DFT results

When CHCHCHCHCHO* + O* -> CHCHCHCHCO* + OH* on Pt (111) is calculated with RPBE//rev-vdW-DF2 (remark: not checked against measurements), the ΔE of reaction with adsorbates at infinite separation is -0.48 eV.